{"formula": "Mn2Sc2S5", "sg": "P21", "xc": "r2SCAN+rVV10", "net moment [μB per atom]": 0.00}
{"formula": "CdHf2O5", "sg": "Cc", "xc": "r2SCAN", "net moment [μB per atom]": 0.00}
{"formula": "K2Ba4Hf4RuOsO18", "sg": "P2/m", "xc": "r2SCAN", "net moment [μB per atom]": 0.00}
{"formula": "Zr2SiN4", "sg": "Pbam", "xc": "r2SCAN", "net moment [μB per atom]": 0.00}
{"formula": "ZnGaTe2I", "sg": "Cm", "xc": "r2SCAN+rVV10", "net moment [μB per atom]": 0.00}
{"formula": "Rb2PtCr2Te4", "sg": "Fmmm", "xc": "r2SCAN+rVV10", "net moment [μB per atom]": 0.00}
{"formula": "CrHf2N2", "sg": "I4/mmm", "xc": "r2SCAN", "net moment [μB per atom]": 0.46}
{"formula": "V5CrGa3N3", "sg": "P3m1", "xc": "r2SCAN", "net moment [μB per atom]": 0.00}
{"formula": "NdHfAl2", "sg": "P-3m1", "xc": "r2SCAN", "remark": "4f moments left out", "net moment [μB per atom]": 0.00}
{"formula": "Fe3Pt4Cu", "sg": "P4/mmm", "xc": "r2SCAN", "net moment [μB per atom]": 1.42}
{"formula": "SrLa2WO7", "sg": "P21/c", "xc": "HSE06", "net moment [μB per atom]": 0.00}
{"formula": "Mg3SbP", "sg": "R-3", "xc": "r2SCAN+rVV10", "net moment [μB per atom]": 0.00}
{"formula": "KAcGe", "sg": "Pnma", "xc": "r2SCAN", "net moment [μB per atom]": 0.00}
{"formula": "In2HfO5", "sg": "P21/c", "xc": "r2SCAN", "net moment [μB per atom]": 0.00}
{"formula": "Hf2Sb", "sg": "Pnnm", "xc": "r2SCAN", "net moment [μB per atom]": 0.00}
{"formula": "YCo3Ti2N4", "sg": "C2/m", "xc": "r2SCAN", "remark": "the magnetic order is undecided", "net moment [μB per atom]": 0.49}
{"formula": "RbEuS2", "sg": "R-3m", "xc": "r2SCAN", "remark": "the magnetic order is undecided", "net moment [μB per atom]": 1.50}
{"formula": "ZnBe2S3", "sg": "I-4m2", "xc": "r2SCAN+rVV10", "net moment [μB per atom]": 0.00}
{"formula": "CaMgBe4P4", "sg": "P2/m", "xc": "r2SCAN", "net moment [μB per atom]": 0.00}
{"formula": "NaCuMnGeO4", "sg": "P2/c", "xc": "r2SCAN+U", "net moment [μB per atom]": 0.00}
{"formula": "Sn5C", "sg": "Pmma", "xc": "r2SCAN", "net moment [μB per atom]": 0.00}
{"formula": "CaMgCoSnS4", "sg": "P3m1", "xc": "r2SCAN", "net moment [μB per atom]": 0.00}
{"formula": "CdAl3Sb5", "sg": "P63/mmc", "xc": "r2SCAN+rVV10", "net moment [μB per atom]": 0.00}
{"formula": "Bi6RuO12", "sg": "P-1", "xc": "r2SCAN", "net moment [μB per atom]": 0.00}
{"formula": "BiGeRuO7", "sg": "C2", "xc": "r2SCAN+rVV10", "remark": "the magnetic order is undecided", "net moment [μB per atom]": 0.20}
{"formula": "BiIrO3", "sg": "Pc", "xc": "r2SCAN+rVV10", "net moment [μB per atom]": 0.00}
{"formula": "V6ZnSn", "sg": "Pmm2", "xc": "r2SCAN", "remark": "the magnetic order is undecided", "net moment [μB per atom]": 0.00}
{"formula": "GeTe", "sg": "R3m", "xc": "vdW-DF-cx", "net moment [μB per atom]": 0.00}
{"formula": "MnFeHfN3", "sg": "C2/m", "xc": "r2SCAN", "net moment [μB per atom]": 0.00}
{"formula": "CaTh2Sc", "sg": "Fm-3m", "xc": "r2SCAN", "net moment [μB per atom]": 0.00}
{"formula": "Mn4C3N", "sg": "P-6m2", "xc": "r2SCAN", "net moment [μB per atom]": 0.00}
{"formula": "W2MoO7", "sg": "P2/c", "xc": "r2SCAN+U+rVV10", "net moment [μB per atom]": 0.00}